Formula & System & Method & Remark & C_Q(⁷¹Ga) [MHz] \\
\hline
low-density amorphous structure of InGaZnO$_{4}$ at 5.24 grams per cubic centimetre & Ga atom (bonded to 4 O at 1.81 to 1.89 Å) (the 3rd highest in coupling of 3 such), melt-quench model no. 1, without defects & LAK on r2SCAN geometries & such values missed their lab check; a learned potential made the glass & -15.4 \\